Computed values

Within PBEsol, MgGeO3 (P4mm) (on the lattice of MgTiO3) is found to have a hole mass (harmonic mean over directions) of 1.559 m_e.

La2AgAuO4 (P-1, No. 2) was studied in SCAN (remark: doubtful), where its hole mass (harmonic mean over directions) equals 0.846 m_e.

Within PBEsol, Ca2SnSiP4 (I-4, No. 82) is found to have a hole mass (harmonic mean over directions) of 0.429 m_e.

AgAlTiSe4 (I-4, No. 82) (on the lattice of AgAlSnSe4) was studied in SCAN+rVV10, where its hole mass (harmonic mean over directions) equals 1.167 m_e.

Measurements on unstrained SnSe (orthorhombic, distorted NaCl, Pnma) find a hole mass of 0.15 m_e. α-SnSe (Pnma) (+2.4% shear strain between [100] and [010]) was studied in rev-vdW-DF2, where its hole mass (harmonic mean over directions) equals 0.258 m_e, its median energy of the optical transitions equals 2.418 eV, its energy relative to the unstrained cell equals 0.547 meV/atom and its shear stress equals 0.268 GPa.

Al5P2AsSb2 (Imm2, No. 44) was studied in PBEsol, where its hole mass (harmonic mean over directions) equals 0.240 m_e, its shear modulus (Hill average) equals 36.05 GPa, its Young's modulus (Hill average) equals 91.98 GPa, its Poisson's ratio (Hill average) equals 0.276 and its Vickers hardness (empirical estimate) equals 5.443 GPa.

Li4In2Al2Se3S5 (P1, No. 1) (+0.5% biaxial strain in the (100) plane) was studied in PBEsol (remark: doubtful), where its hole mass (harmonic mean over directions) equals 0.627 m_e.

C5H8Te3 (C2/c, No. 15) (at 2 GPa) was studied in r2SCAN+D3(BJ), where its hole mass (harmonic mean over directions) equals 0.776 m_e.

Within PBEsol, ordered ZnS0.2Te0.8 (I-4, No. 82) is found to have a hole mass (harmonic mean over directions) of 0.224 m_e and a median energy of the optical transitions of 4.443 eV.

Within rVV10, CO2 (P42/mnm) (remark: doubtful) is found to have a hole mass (harmonic mean over directions) of 3.192 m_e.

Within r2SCAN, Pb5SSe3Te (R3m, No. 160) (remark: doubtful) is found to have a hole mass (harmonic mean over directions) of 0.141 m_e.

InB3N4 (Amm2) was studied in MS2, where its hole mass (harmonic mean over directions) equals 0.576 m_e.